* TiSe2 (Pbcn): WC density of states within about 0.4 eV of the Fermi energy 0.452 states/eV per atom
* PbTa6C3Ge4 (R3m): DFT-r2SCAN density of states within about 0.4 eV of the Fermi energy 0.664 states/eV per atom
* Nb3Ru5Ni4 (Pmmm), -3% biaxial strain in the (100) plane, other dimensions held: DFT-PBEsol density of states within about 0.4 eV of the Fermi energy 0.775 states/eV per atom, total energy per atom referenced to zero strain 48.36 meV/atom, direction-averaged in-plane stress σ_ip (positive for tension) -21.09 GPa
* ZrCo5NiGe6 (Cmm2), +1% biaxial strain in the (010) plane: DFT-r2SCAN density of states within about 0.4 eV of the Fermi energy 0.665 states/eV per atom, DOS spin polarization near E_F -8.89 %, largest single-site spin moment (m_max) 1.325 Bohr magnetons, total energy per atom referenced to zero strain 2.645 meV/atom, direction-averaged in-plane stress σ_ip (positive for tension) 3.382 GPa
* Au2Cr2O7 (C2/m): DFT-r2SCAN density of states within about 0.4 eV of the Fermi energy 0.359 states/eV per atom
* CoPd2 (Immm), all spins aligned parallel: BEEF-vdW density of states within about 0.4 eV of the Fermi energy 1.181 states/eV per atom, DOS spin polarization near E_F -72.01 %, largest single-site spin moment (m_max) 2.075 Bohr magnetons
* CsNpAgS3 (Cmcm): DFT (LDA) density of states within about 0.4 eV of the Fermi energy 1.091 states/eV per atom, DOS spin polarization near E_F 99.98 %, largest single-site spin moment (m_max) 3.187 Bohr magnetons
* La3Te4 (I-43d), +1% uniaxial strain along [110]: optB88-vdW density of states within about 0.4 eV of the Fermi energy 0.889 states/eV per atom
* CoRu5Sn6 (C2/m): r2SCAN+rVV10 density of states within about 0.4 eV of the Fermi energy 0.636 states/eV per atom, DOS spin polarization near E_F -32.92 %, largest single-site spin moment (m_max) 1.903 Bohr magnetons
* Hf7AlC2N2 (Pmm2), +1.5% biaxial strain in the (001) plane: DFT (LDA) density of states within about 0.4 eV of the Fermi energy 0.506 states/eV per atom
* Ti8Ru3Ag (P4/mmm): DFT (LDA) density of states within about 0.4 eV of the Fermi energy 0.935 states/eV per atom
* Ti3N2O (C2/m), same cell size and shape as Ti3C2O: DFT (LDA) density of states within about 0.4 eV of the Fermi energy 0.467 states/eV per atom